DFT results

At the HSE06 level, C$_{20}$H$_{26}$N$_{10}$O$_{14}$ in P$\bar{1}$ shows a calculated minimum vertical gap between the valence and conduction bands of 2.94 eV and a bandgap calculated with spin–orbit coupling (SOC) of 2.94 eV.
At the HSE06 level, Sr4PCl5 in Immm shows a calculated minimum vertical gap between the valence and conduction bands of 2.69 eV and a bandgap calculated with spin–orbit coupling (SOC) of 2.68 eV.
At the r2SCAN level, Zn$_2$GdLaAs$_2$O$_2$ in P4mm shows a calculated minimum vertical gap between the valence and conduction bands of 1.09 eV.
According to HSE06, Mn$_2$ZnMgO$_6$ in R3 has a calculated minimum vertical gap between the valence and conduction bands of 3.62 eV.